Task: estimate the PBEsol ΔSCF on r2SCAN geometries result for a selenium–gallium defect pair (Se_{Si}–Ga_{Si}) in diamond cubic silicon (charge +1, atom: Se with 3 Si at 2.46 to 2.47 Å and 1 Ga at 2.65 Å, part of the defect) (remark: such values missed their lab check, which had only other elements; one k-point can split like atoms by about 0.3 eV; less sure, as charge may have moved towards the hole).
Answer: Se 3d core-level binding energy shift relative to substitutional Se on the Si site in charge state 0 0.71 eV

Task: estimate the PBEsol ΔSCF on r2SCAN geometries result for a nitrogen atom occupying a selenium lattice site (N_{Se}) in 2H-tungsten diselenide (space group P6₃/mmc) (2H polytype, at the measured lattice, charge -1, atom: Se with 3 W at 2.54 Å and 1 N at 2.85 Å, 2.9 Å from the defect) (remark: such values missed their lab check, which had only other elements).
Answer: Se 3d XPS chemical shift relative to the defect-free host -0.52 eV